Computed values

We ran r²SCAN+rVV10 and r²SCAN on Cu2InAlTe4 (space group I-4) and found that its highest longitudinal piezoelectric constant e is 0.02 C m⁻², its effective d_33 along the optimum direction is 0.4 pC/N, its highest shear-mode piezoelectric charge coefficient is 1.6 pC/N, its abs(d_h) is 0.0 pC/N, its max. longitudinal piezo voltage constant g is 3.6 mV m/N and its maximum piezoelectric coupling k² for the thickness mode is 0.0 %.
When AgInP2Se6 (space group P-31c) is calculated with r²SCAN+rVV10, the Ag root mean square displacement (1D RMSD) at 298 K is 0.217 Å, the In root mean square displacement (1D RMSD) at 298 K is 0.129 Å, the P root mean square displacement (1D RMSD) at 298 K is 0.107 Å and the Se root mean square displacement (1D RMSD) at 298 K is 0.127 Å.
When LaCaPTe (space group R3m, no. 160) is calculated with r²SCAN+rVV10 and r²SCAN (remark: signs depend on the cell's orientation), the piezoelectric modulus e15 is -0.17 C m⁻², the piezoelectric modulus e22 is 0.11 C m⁻², the piezoelectric modulus e31 is -0.09 C m⁻² and the piezoelectric modulus e33 is 0.12 C m⁻².
We ran r²SCAN+U on barium iron fluoride (BaFeF₅) (space group P2₁/c, no. 14) (remark: without LO-TO splitting) and found that its highest Γ-point phonon frequency is 567 1/cm.
We ran DFT-r2SCAN on MgTeO₄ (space group P2₁/c, no. 14) (T = 600 K) and found that its median mean free path (MFP) of heat-conducting phonons is 21 nm, its median heat-carrier speed is 4.0 km/s and its median phonon scattering time for heat-carrying modes is 4.9 ps.
When K₂Cs₂TeO₅ (space group P4₂/mnm, no. 136) is calculated with DFT-r2SCAN, the root mean square atomic displacement (O, ∥ c, 298 K) is 0.106 Å and the root-mean-square displacement of oxygen perpendicular to the c axis at 298 K is 0.138 Å.
We ran DFT-HSE06 on Ni 2p3/2 core electrons in strontium nickel sulfide (SrNi₂S₄) (space group P2₁/m, no. 11) and found that its core-level binding energy referenced to the VBM is 850.48 eV.
When barium selenide (Ba₂Se₃) (space group Cmc2₁, no. 36) is calculated with r²SCAN+rVV10, the u_rms(Ba) along a at 298 K is 0.119 Å, the rms vibrational amplitude of Ba in the b direction at 298 K is 0.163 Å, the root mean square atomic displacement (Ba, ∥ c, 298 K) is 0.125 Å, the u_rms(Se) along a at 298 K is 0.119 Å, the rms vibrational amplitude of Se in the b direction at 298 K is 0.181 Å and the root mean square atomic displacement (Se, ∥ c, 298 K) is 0.129 Å.
We ran DFT-r2SCAN on BaB2S4 (space group Cc) (at 300 K) and found that its median mean free path (MFP) of heat-conducting phonons is 14 nm, its median heat-carrier speed is 2.2 km/s and its median phonon scattering time for heat-carrying modes is 6.8 ps.
We ran HSE06 + SOC on holes in Ag3PO4 (space group C2/c) and found that its maximum PF/τ at 300 K is 11 ×10¹⁰ W/(m K² s), its maximum PF/τ at 600 K is 21 ×10¹⁰ W/(m K² s) and its maximum PF/τ at 900 K is 25 ×10¹⁰ W/(m K² s).
When HfTi3O8 (space group P-1) (at 300 K) is calculated with DFT-r2SCAN, the κ_L along a is 3.9 W/m-K, the lattice contribution to the b-axis thermal conductivity is 3.7 W/m-K and the lattice thermal conductivity along [001] is 3.9 W/m-K.
We ran HSE06 + SOC on free holes in As₂O₅ (space group P2₁2₁2₁, no. 19) (remark: The holes are so heavy that they may hop rather than move in bands, which the calculation assumes) and found that its maximum PF/τ at 300 K is 9.5 ×10¹⁰ W/(m K² s), its maximum PF/τ at 600 K is 14 ×10¹⁰ W/(m K² s) and its maximum PF/τ at 900 K is 15 ×10¹⁰ W/(m K² s).
When vanadium cobalt arsenide (V₄Co₅As₅) (space group I-4, no. 82) (T = 600 K) is calculated with DFT-r2SCAN, the κ_lat is 8.6 W/m-K, the lattice thermal conductivity κ_l in the absence of isotopic disorder is 8.6 W/m-K, the lattice thermal conductivity at a grain size of 100 nm is 5.7 W/m-K, the lattice thermal diffusivity α_L is 3.1 mm²/s, the volumetric heat capacity at constant volume is 2.81 MJ/(m³ K) and the anharmonic phonon linewidth as a percentage of phonon frequency (weighted by heat capacity) is 0.77.
When conduction-band electrons in intermetallic Sr₃Bi₂ (space group R-3, no. 148) is calculated with HSE06 + SOC, the absolute Seebeck coefficient S(T = 900 K) at doping level N = 1e+18 cm⁻³ is 73 μV/K, the absolute Seebeck coefficient S(T = 900 K) at doping level N = 1e+19 cm⁻³ is -26 μV/K, the absolute Seebeck coefficient S(T = 900 K) at doping level N = 1e+20 cm⁻³ is -148 μV/K and the absolute Seebeck coefficient S(T = 900 K) at doping level N = 1e+21 cm⁻³ is -63 μV/K.
When TbSF (space group P4/nmm, no. 129) is calculated with DFT-HSE06, the optical dielectric constant is 5.15, the refr. index is 2.27, the birefringence is 0.278, the sub-bandgap reflectance is 0.151 and the optical polarizability is 6.78 Å³ per formula unit.
When conduction-band electrons in copper zinc gallium telluride (CuZn₂GaTe₄) (space group I-42m, no. 121) is calculated with r²SCAN + SOC (remark: The undoped crystal's own electrons and holes change the coefficient by 10 μV/K or more up to 10¹⁸ per cm³ at 900 K, and the second set's often at heavier doping and lower temperature too. Those values hang on the gap, and on giving electrons and holes the same relaxation time. r2SCAN usually makes a gap too narrow. HSE06 gives these bands a gap of 1.54 eV), the maximum PF/τ at 300 K is 5.9 ×10¹⁰ W/(m K² s), the maximum PF/τ at 600 K is 20 ×10¹⁰ W/(m K² s) and the maximum PF/τ at 900 K is 36 ×10¹⁰ W/(m K² s).